Relaxed structures from a DFT study of CH2CH2OH adsorbed on Ru(0001) precovered with 1.9 chd per nm²

They can include metastable forms and reference structures, such as a clean host or a free molecule. Learned potentials proposed many of the starting structures, and made any amorphous part.

A slab (C20H29ORu100), relaxed in rev-vdW-DF2 with the first 50 atoms held:
150
Lattice="13.5531 0 0 -6.7765 11.7373 0 0 0 22.5" pbc="T T F"
Ru 0 1.565 6
Ru 2.711 1.565 6
Ru 5.421 1.565 6
Ru 8.132 1.565 6
Ru 10.842 1.565 6
Ru -1.355 3.912 6
Ru 1.355 3.912 6
Ru 4.066 3.912 6
Ru 6.777 3.912 6
Ru 9.487 3.912 6
Ru -2.711 6.26 6
Ru 0 6.26 6
Ru 2.711 6.26 6
Ru 5.421 6.26 6
Ru 8.132 6.26 6
Ru -4.066 8.607 6
Ru -1.355 8.607 6
Ru 1.355 8.607 6
Ru 4.066 8.607 6
Ru 6.776 8.607 6
Ru -5.421 10.955 6
Ru -2.711 10.955 6
Ru 0 10.955 6
Ru 2.711 10.955 6
Ru 5.421 10.955 6
Ru 1.355 0.782 8.138
Ru 4.066 0.782 8.138
Ru 6.777 0.782 8.138
Ru 9.487 0.782 8.138
Ru 12.198 0.782 8.138
Ru 0 3.13 8.138
Ru 2.711 3.13 8.138
Ru 5.421 3.13 8.138
Ru 8.132 3.13 8.138
Ru 10.843 3.13 8.138
Ru -1.355 5.477 8.138
Ru 1.355 5.477 8.138
Ru 4.066 5.477 8.138
Ru 6.777 5.477 8.138
Ru 9.487 5.477 8.138
Ru -2.711 7.825 8.138
Ru 0 7.825 8.138
Ru 2.711 7.825 8.138
Ru 5.421 7.825 8.138
Ru 8.132 7.825 8.138
Ru -4.066 10.172 8.138
Ru -1.355 10.172 8.138
Ru 1.355 10.172 8.138
Ru 4.066 10.172 8.138
Ru 6.777 10.172 8.138
Ru -4.072 8.6 10.249
Ru 1.349 8.606 10.249
Ru 0.002 1.569 10.278
Ru 2.707 1.57 10.279
Ru 5.418 1.569 10.273
Ru 8.139 1.578 10.274
Ru 10.842 1.571 10.255
Ru -1.356 3.91 10.26
Ru 1.346 3.919 10.262
Ru 4.073 3.915 10.254
Ru 6.783 3.904 10.263
Ru 9.487 3.914 10.253
Ru -2.704 6.257 10.292
Ru 0.002 6.264 10.28
Ru 2.709 6.265 10.27
Ru 5.433 6.257 10.291
Ru 8.112 6.255 10.293
Ru -1.355 8.631 10.287
Ru 4.061 8.618 10.269
Ru 6.781 8.608 10.266
Ru -5.408 10.943 10.302
Ru 5.415 10.947 10.276
Ru -2.724 10.96 10.269
Ru -0.007 10.952 10.285
Ru 2.716 10.952 10.272
Ru 1.326 0.773 12.313
Ru 6.839 0.78 12.302
Ru 9.495 0.777 12.316
Ru 12.174 0.805 12.312
Ru 5.397 3.133 12.338
Ru 10.864 3.105 12.318
Ru -1.35 5.47 12.328
Ru 4.043 5.534 12.304
Ru 9.501 5.474 12.326
Ru -2.702 7.809 12.325
Ru 5.401 7.811 12.322
Ru 8.114 7.826 12.323
Ru 0.021 7.852 12.322
Ru 2.707 7.852 12.319
Ru 1.363 10.174 12.322
Ru 4.109 0.824 12.353
Ru 0.01 3.075 12.385
Ru 2.688 3.129 12.353
Ru 1.343 5.517 12.407
Ru -1.317 10.217 12.441
Ru 4.05 10.181 12.405
Ru 6.757 10.177 12.361
Ru 8.183 3.097 12.482
Ru 6.734 5.482 12.457
Ru -4.086 10.143 12.469
H -2.526 7.574 14.228
C 6.349 4.136 14.333
H 9.687 5.571 14.254
C -2.328 11.207 14.326
C 0.725 2.778 14.438
C 2.133 3.28 14.438
H -1.055 5.267 14.408
H 4.621 0.567 14.46
C 7.398 3.129 14.513
H 5.302 3.787 14.489
C 2.256 4.725 14.478
C -3.7 10.737 14.512
C 8.765 3.534 14.601
C 6.641 5.524 14.629
C 1.119 5.592 14.592
H 6.337 9.158 14.634
C -3.948 9.327 14.567
O 6.553 10.119 14.629
C -1.22 10.322 14.611
C 4.088 10.293 14.567
H 0.701 1.699 14.69
H 3.246 5.155 14.696
H 12.317 0.145 14.87
H 7.098 2.135 14.859
H 5.782 6.136 14.927
H 1.352 6.62 14.892
H -4.935 9.049 14.942
H -0.279 10.809 14.893
H 3.262 10.956 14.88
H -4.451 11.44 14.887
H 2.891 2.716 15.004
H 9.469 2.776 14.958
C 9.098 4.958 15.016
C -2.828 8.384 14.979
H 3.866 9.292 14.981
C -0.199 5.054 15.121
C 5.375 10.823 15.145
H -1.199 3.143 15.406
C -0.174 3.551 15.412
H -0.699 8.383 15.399
C -1.546 9.09 15.425
C 7.882 5.772 15.461
H 8.13 6.846 15.466
H 9.848 4.92 15.829
H -3.204 7.737 15.794
H -0.486 5.617 16.031
H 5.425 10.736 16.248
H 0.23 3.405 16.437
H 7.648 5.496 16.51
H -1.672 9.399 16.484

A slab (C20H29ORu100), relaxed in rev-vdW-DF2 with the first 50 atoms held:
150
Lattice="13.5531 0 0 -6.7765 11.7373 0 0 0 22.5" pbc="T T F"
Ru 0 1.565 6
Ru 2.711 1.565 6
Ru 5.421 1.565 6
Ru 8.132 1.565 6
Ru 10.842 1.565 6
Ru -1.355 3.912 6
Ru 1.355 3.912 6
Ru 4.066 3.912 6
Ru 6.777 3.912 6
Ru 9.487 3.912 6
Ru -2.711 6.26 6
Ru 0 6.26 6
Ru 2.711 6.26 6
Ru 5.421 6.26 6
Ru 8.132 6.26 6
Ru -4.066 8.607 6
Ru -1.355 8.607 6
Ru 1.355 8.607 6
Ru 4.066 8.607 6
Ru 6.776 8.607 6
Ru -5.421 10.955 6
Ru -2.711 10.955 6
Ru 0 10.955 6
Ru 2.711 10.955 6
Ru 5.421 10.955 6
Ru 1.355 0.782 8.138
Ru 4.066 0.782 8.138
Ru 6.777 0.782 8.138
Ru 9.487 0.782 8.138
Ru 12.198 0.782 8.138
Ru 0 3.13 8.138
Ru 2.711 3.13 8.138
Ru 5.421 3.13 8.138
Ru 8.132 3.13 8.138
Ru 10.843 3.13 8.138
Ru -1.355 5.477 8.138
Ru 1.355 5.477 8.138
Ru 4.066 5.477 8.138
Ru 6.777 5.477 8.138
Ru 9.487 5.477 8.138
Ru -2.711 7.825 8.138
Ru 0 7.825 8.138
Ru 2.711 7.825 8.138
Ru 5.421 7.825 8.138
Ru 8.132 7.825 8.138
Ru -4.066 10.172 8.138
Ru -1.355 10.172 8.138
Ru 1.355 10.172 8.138
Ru 4.066 10.172 8.138
Ru 6.777 10.172 8.138
Ru 4.069 3.918 10.248
Ru 2.709 6.257 10.248
Ru 8.129 6.258 10.245
Ru -0.017 10.955 10.245
Ru -0.005 1.562 10.27
Ru 2.718 1.574 10.289
Ru 5.411 1.563 10.259
Ru 8.118 1.568 10.28
Ru 10.841 1.554 10.285
Ru -1.353 3.899 10.272
Ru 1.362 3.902 10.287
Ru 6.777 3.907 10.278
Ru 9.482 3.907 10.275
Ru -2.719 6.266 10.265
Ru 0.004 6.267 10.278
Ru 5.418 6.279 10.276
Ru -4.07 8.599 10.297
Ru -1.364 8.604 10.258
Ru 1.338 8.599 10.273
Ru 4.067 8.603 10.281
Ru 6.784 8.609 10.262
Ru -5.424 10.945 10.275
Ru -2.702 10.956 10.3
Ru 2.71 10.955 10.274
Ru 5.418 10.953 10.269
Ru 1.325 0.771 12.319
Ru 6.761 0.797 12.308
Ru 9.463 0.791 12.348
Ru 5.408 3.13 12.322
Ru 8.12 3.124 12.322
Ru -0.019 3.151 12.319
Ru 10.82 3.155 12.325
Ru -1.363 5.408 12.305
Ru 9.508 5.449 12.319
Ru 1.352 5.463 12.324
Ru 4.037 5.525 12.302
Ru 6.787 5.455 12.321
Ru -2.692 7.785 12.332
Ru 2.709 7.813 12.317
Ru -4.064 10.169 12.309
Ru 1.356 10.173 12.314
Ru 4.027 10.167 12.301
Ru 6.758 10.179 12.337
Ru 12.162 0.788 12.406
Ru 2.718 3.174 12.447
Ru 0.005 7.748 12.447
Ru 4.006 0.762 12.482
Ru 8.174 7.807 12.468
Ru 5.389 7.858 12.457
Ru -1.345 10.161 12.488
H 1.152 0.656 14.221
H 6.824 5.192 14.225
H 1.614 10.255 14.2
C 6.356 8.822 14.349
C 3.987 2.97 14.38
C -1.187 7.879 14.364
C 4.377 1.573 14.515
C 7.758 8.427 14.509
C -1.609 9.275 14.501
H 6.126 9.896 14.509
C 3.376 0.552 14.6
O 9.48 0.87 14.595
C 11.958 0.894 14.567
C 2.609 3.349 14.605
H 4.774 3.724 14.558
C 8.099 7.039 14.576
H -1.946 7.103 14.561
C 0.201 7.534 14.594
C 5.309 7.863 14.627
C -0.63 10.318 14.585
H 9.509 1.852 14.671
H 5.4 1.382 14.851
H 12.066 1.946 14.891
H 2.453 4.399 14.885
H 0.38 6.49 14.88
H 9.107 6.808 14.936
H 4.346 8.287 14.932
H -5.093 9.185 14.872
H -2.616 9.446 14.893
H 12.812 0.344 15
C 1.956 0.921 14.989
C 7.041 6.026 14.98
C 0.803 9.981 14.962
H 3.846 10.965 14.971
H -3.066 11.337 15.014
H -0.978 11.256 15.019
C 10.702 0.313 15.169
H 0.703 2.655 15.344
H 2.096 8.277 15.313
C 1.768 2.379 15.405
H 4.915 5.89 15.408
C 5.718 6.647 15.429
C 1.024 8.529 15.382
H 1.631 0.251 15.808
H 7.457 5.395 15.788
H 1.118 10.668 15.768
H 10.637 0.473 16.264
H 2.061 2.475 16.472
H 5.826 6.959 16.489
H 0.745 8.428 16.452

A slab (C20H29ORu100), relaxed in rev-vdW-DF2 with the first 50 atoms held:
150
Lattice="13.5531 0 0 -6.7765 11.7373 0 0 0 22.5" pbc="T T F"
Ru 0 1.565 6
Ru 2.711 1.565 6
Ru 5.421 1.565 6
Ru 8.132 1.565 6
Ru 10.842 1.565 6
Ru -1.355 3.912 6
Ru 1.355 3.912 6
Ru 4.066 3.912 6
Ru 6.777 3.912 6
Ru 9.487 3.912 6
Ru -2.711 6.26 6
Ru 0 6.26 6
Ru 2.711 6.26 6
Ru 5.421 6.26 6
Ru 8.132 6.26 6
Ru -4.066 8.607 6
Ru -1.355 8.607 6
Ru 1.355 8.607 6
Ru 4.066 8.607 6
Ru 6.776 8.607 6
Ru -5.421 10.955 6
Ru -2.711 10.955 6
Ru 0 10.955 6
Ru 2.711 10.955 6
Ru 5.421 10.955 6
Ru 1.355 0.782 8.138
Ru 4.066 0.782 8.138
Ru 6.777 0.782 8.138
Ru 9.487 0.782 8.138
Ru 12.198 0.782 8.138
Ru 0 3.13 8.138
Ru 2.711 3.13 8.138
Ru 5.421 3.13 8.138
Ru 8.132 3.13 8.138
Ru 10.843 3.13 8.138
Ru -1.355 5.477 8.138
Ru 1.355 5.477 8.138
Ru 4.066 5.477 8.138
Ru 6.777 5.477 8.138
Ru 9.487 5.477 8.138
Ru -2.711 7.825 8.138
Ru 0 7.825 8.138
Ru 2.711 7.825 8.138
Ru 5.421 7.825 8.138
Ru 8.132 7.825 8.138
Ru -4.066 10.172 8.138
Ru -1.355 10.172 8.138
Ru 1.355 10.172 8.138
Ru 4.066 10.172 8.138
Ru 6.777 10.172 8.138
Ru 2.697 1.563 10.245
Ru 5.421 6.263 10.25
Ru -0.001 1.566 10.276
Ru 5.429 1.568 10.264
Ru 8.131 1.557 10.251
Ru 10.84 1.566 10.262
Ru -1.357 3.903 10.27
Ru 1.351 3.913 10.282
Ru 4.061 3.912 10.268
Ru 6.764 3.916 10.269
Ru 9.491 3.904 10.288
Ru -2.705 6.248 10.264
Ru -0.003 6.263 10.258
Ru 2.718 6.269 10.285
Ru 8.123 6.263 10.28
Ru -4.074 8.612 10.27
Ru -1.364 8.593 10.296
Ru 1.367 8.607 10.283
Ru 4.066 8.603 10.255
Ru 6.776 8.606 10.277
Ru -5.415 10.961 10.264
Ru -2.714 10.96 10.27
Ru 0.008 10.963 10.287
Ru 2.716 10.951 10.279
Ru 5.419 10.953 10.293
Ru 1.38 0.757 12.322
Ru 9.498 0.786 12.325
Ru 12.191 0.762 12.342
Ru 2.719 3.146 12.315
Ru 8.124 3.132 12.326
Ru 1.396 5.437 12.305
Ru 4.059 5.51 12.325
Ru 6.75 5.487 12.315
Ru 9.438 5.46 12.312
Ru 5.373 7.816 12.326
Ru -1.342 10.171 12.309
Ru 4.086 10.171 12.329
Ru 6.764 10.178 12.338
Ru 4.081 0.793 12.368
Ru 6.77 0.759 12.375
Ru 0.028 3.097 12.404
Ru 10.803 3.15 12.38
Ru 5.416 3.179 12.399
Ru -1.378 5.441 12.372
Ru -2.739 7.836 12.361
Ru 0.024 7.831 12.359
Ru 2.664 7.81 12.403
Ru 8.082 7.818 12.398
Ru -4.013 10.184 12.384
Ru 1.378 10.197 12.361
H 0.394 7.648 14.283
C 1.552 7.715 14.27
H 12.259 1.026 14.402
C 4.71 1.074 14.43
H 7.889 3.053 14.356
C -1.525 4.793 14.448
C -3.179 8.235 14.446
H 7.022 9.955 14.411
C 6.118 0.579 14.454
C 4.578 2.521 14.473
C 10.919 3.79 14.466
C -0.197 4.21 14.488
C 9.199 7.39 14.481
C -3.468 9.698 14.454
C 0.025 2.797 14.581
C 5.707 3.394 14.575
C 7.873 7.924 14.582
O 1.615 10.149 14.619
H 2.446 10.677 14.567
H 3.582 2.939 14.691
H 9.959 4.265 14.733
H 0.651 4.873 14.71
H 9.337 6.319 14.693
H -2.554 10.254 14.717
H -0.608 11.246 14.718
H 1.836 6.764 14.758
H 1.042 2.506 14.869
H 5.476 4.428 14.858
H 7.101 7.199 14.863
H 3.945 0.522 14.997
H -1.653 5.73 15.012
H -2.298 7.871 14.995
C -1.068 1.885 15.107
C 7.036 2.867 15.083
C 7.652 9.328 15.115
C 1.908 8.849 15.213
H 8.027 0.97 15.436
C 7.004 1.378 15.414
H 10.337 1.916 15.416
C 11.184 2.622 15.419
C -4.601 10.073 15.414
H -4.781 11.162 15.408
H 2.979 8.8 15.464
H -0.698 1.353 16.004
H 7.353 3.458 15.964
H 7.015 9.279 16.018
H 1.317 8.812 16.146
H 6.587 1.26 16.437
H 11.259 3.035 16.448
H -4.277 9.804 16.442

A slab (C20H29ORu100), relaxed in rev-vdW-DF2 with the first 50 atoms held:
150
Lattice="13.5531 0 0 -6.7765 11.7373 0 0 0 22.5" pbc="T T F"
Ru 0 1.565 6
Ru 2.711 1.565 6
Ru 5.421 1.565 6
Ru 8.132 1.565 6
Ru 10.842 1.565 6
Ru -1.355 3.912 6
Ru 1.355 3.912 6
Ru 4.066 3.912 6
Ru 6.777 3.912 6
Ru 9.487 3.912 6
Ru -2.711 6.26 6
Ru 0 6.26 6
Ru 2.711 6.26 6
Ru 5.421 6.26 6
Ru 8.132 6.26 6
Ru -4.066 8.607 6
Ru -1.355 8.607 6
Ru 1.355 8.607 6
Ru 4.066 8.607 6
Ru 6.776 8.607 6
Ru -5.421 10.955 6
Ru -2.711 10.955 6
Ru 0 10.955 6
Ru 2.711 10.955 6
Ru 5.421 10.955 6
Ru 1.355 0.782 8.138
Ru 4.066 0.782 8.138
Ru 6.777 0.782 8.138
Ru 9.487 0.782 8.138
Ru 12.198 0.782 8.138
Ru 0 3.13 8.138
Ru 2.711 3.13 8.138
Ru 5.421 3.13 8.138
Ru 8.132 3.13 8.138
Ru 10.843 3.13 8.138
Ru -1.355 5.477 8.138
Ru 1.355 5.477 8.138
Ru 4.066 5.477 8.138
Ru 6.777 5.477 8.138
Ru 9.487 5.477 8.138
Ru -2.711 7.825 8.138
Ru 0 7.825 8.138
Ru 2.711 7.825 8.138
Ru 5.421 7.825 8.138
Ru 8.132 7.825 8.138
Ru -4.066 10.172 8.138
Ru -1.355 10.172 8.138
Ru 1.355 10.172 8.138
Ru 4.066 10.172 8.138
Ru 6.777 10.172 8.138
Ru 10.836 1.566 10.248
Ru 5.411 6.261 10.243
Ru -1.347 8.602 10.242
Ru 0 1.571 10.276
Ru 2.708 1.569 10.251
Ru 5.417 1.57 10.273
Ru 8.13 1.561 10.267
Ru -1.355 3.901 10.264
Ru 1.36 3.911 10.272
Ru 4.08 3.901 10.285
Ru 6.778 3.923 10.268
Ru 9.489 3.91 10.282
Ru -2.711 6.265 10.287
Ru 0 6.265 10.255
Ru 2.707 6.263 10.287
Ru 8.113 6.265 10.296
Ru -4.072 8.597 10.264
Ru 1.362 8.602 10.287
Ru 4.059 8.603 10.273
Ru 6.776 8.607 10.273
Ru -2.731 10.944 10.283
Ru -5.413 10.953 10.279
Ru -0.002 10.962 10.277
Ru 2.706 10.955 10.272
Ru 5.412 10.961 10.286
Ru 1.368 0.78 12.32
Ru 4.043 0.791 12.317
Ru 6.78 0.755 12.308
Ru 9.478 0.797 12.321
Ru 12.192 0.77 12.333
Ru 2.729 3.098 12.321
Ru 1.365 5.47 12.318
Ru 4.04 5.473 12.332
Ru 9.475 5.479 12.304
Ru -0.016 7.795 12.315
Ru 5.431 7.854 12.314
Ru -1.353 10.184 12.315
Ru 1.365 10.185 12.348
Ru 4.087 10.178 12.321
Ru 6.728 10.205 12.315
Ru 0.039 3.106 12.407
Ru 5.436 3.073 12.431
Ru 8.147 3.071 12.36
Ru 10.799 3.154 12.38
Ru -1.363 5.441 12.36
Ru -2.683 7.807 12.45
Ru 2.692 7.856 12.396
Ru 8.081 7.857 12.36
Ru -4.115 10.184 12.438
Ru 6.773 5.525 12.475
H 3.734 5.396 14.239
H -1.162 10.5 14.171
C 6.841 3.512 14.313
C -4.407 8.818 14.334
H 12.247 1.069 14.416
H 7.728 2.835 14.441
C 10.935 3.831 14.45
C -1.497 4.822 14.433
C -0.17 4.228 14.475
C 7.075 4.939 14.525
C -3.304 7.871 14.505
C 2.607 8.068 14.55
C -1.959 8.373 14.515
H 8.115 8.414 14.484
C 0.036 2.816 14.59
C 5.542 2.943 14.597
C 5.95 5.82 14.576
C -4.203 10.223 14.608
O 1.45 10.197 14.584
H 9.985 4.332 14.713
H 0.681 4.895 14.691
H 1.608 11.164 14.677
H 3.528 10.009 14.811
H 5.542 1.882 14.875
H 1.049 2.514 14.877
H 8.047 5.253 14.916
H 6.15 6.837 14.93
H -3.532 6.879 14.907
H 1.75 7.493 14.949
H 3.526 7.586 14.916
H -1.187 7.678 14.864
C -1.71 9.817 14.917
H -5.095 10.783 14.91
C 4.595 5.269 14.985
H -1.614 5.738 15.031
C -1.073 1.924 15.119
C 2.603 9.465 15.105
H 10.332 1.976 15.426
C 11.185 2.675 15.423
H 3.588 3.393 15.392
C 4.612 3.803 15.42
C -2.956 10.565 15.392
H -2.774 11.653 15.359
H -0.932 9.821 15.701
H 4.205 5.891 15.811
H -0.712 1.395 16.022
H 2.516 9.491 16.209
H 11.263 3.103 16.446
H 4.945 3.762 16.478
H -3.133 10.304 16.456
